Computed values

| compound | space group | functional | CIELAB lightness L* | CIELAB red-green coordinate a* | CIE b* | CIELAB chroma C* |
|---|---|---|---|---|---|---|
| SrIrSi2 | Cmcm | r2SCAN meta-GGA | 72 | 0.00 | 2 | 2 |
| β-PdBi2 | - | r2SCAN+rVV10 | 82 | -1 | -1 | 1 |
| Ca2PdAg | P21/m | r2SCAN meta-GGA | 83 | 0.00 | 12 | 12 |
| LaAuInGa | F-43m | r2SCAN meta-GGA | 85 | 0.00 | 13 | 13 |
| HgInCl | I4/mmm | r2SCAN+rVV10 | 71 | -2 | -9 | 9 |
| La4RuSn2 | C2/m | r2SCAN meta-GGA | 76 | 1 | -3 | 3 |
| La2RhAl3 | P63/mmc | r2SCAN meta-GGA | 80 | -1 | 0.00 | 1 |
| CaYAg3 | Cmcm | r2SCAN meta-GGA | 86 | -1 | 10 | 10 |
| Dy5NiPb3 | P6_3/mcm | r2SCAN meta-GGA | 73 | 3 | -5 | 6 |
| Mg5Zn3 | I4/mcm | r2SCAN meta-GGA | 95 | 0.00 | 0.00 | 0.00 |
| LaSc2Ga4 | Immm | r2SCAN meta-GGA | 73 | 1 | 4 | 4 |
| Hf2ZrNiPt2Al3 | Amm2 | r2SCAN meta-GGA | 79 | 0.00 | 3 | 3 |
| Y4InC2S | P-6m2 | r2SCAN meta-GGA | 66 | 1 | 13 | 13 |
| Mg4PdAu5 | P4/mmm | r2SCAN meta-GGA | 90 | 1 | 2 | 2 |
| La2GeSi2 | C2/m | r2SCAN meta-GGA | 76 | 1 | 5 | 5 |
| Sr2AgAuBi2 | P-6m2 | r2SCAN+rVV10 | 80 | -2 | 1 | 2 |
| CaY2Se3 | Immm | r2SCAN meta-GGA | 55 | 34 | 41 | 54 |
| MgPtAl | P-62m | r2SCAN meta-GGA | 88 | -2 | 2 | 3 |
| Sr2Ag2Al | C2/m | r2SCAN meta-GGA | 82 | 2 | -2 | 3 |
| SrSn5 | Immm | r2SCAN meta-GGA | 89 | 1 | 2 | 2 |
| Au | I4/mmm | r2SCAN meta-GGA | 82 | 9 | 9 | 13 |
| VW | Cmmm | r2SCAN meta-GGA | 80 | 1 | 2 | 2 |
| Ba3Cu2Sb4 | C2/m | r2SCAN+rVV10 | 71 | 5 | 1 | 5 |
| Sr4NiSb3O12 | Im-3m | r2SCAN+U | 31 | 1 | -4 | 4 |